Crystal, Symmetry, System, Functional, Remark, Result
ZrMoN2, No. 62, (011) surface, r2SCAN, -, specific surface energy 2.14 J/m²
Ti6Mn5Al, No. 71, -, r2SCAN, -, bulk modulus 58 GPa
Ti5C4O, R-3m, -, r2SCAN, -, magnetic moment 0.00 μB per atom
tetradymite (Bi14Te13S8), -, chlorine-on-tellurium substitution, a hydrogen-like model (on r²SCAN+rVV10's band mass), a hydrogen-like estimate, HSE06 depth of the defect's deepest level from the nearer band edge 0.00 eV; HSE06 depth of the Cl donor level below the CBM 0.00 eV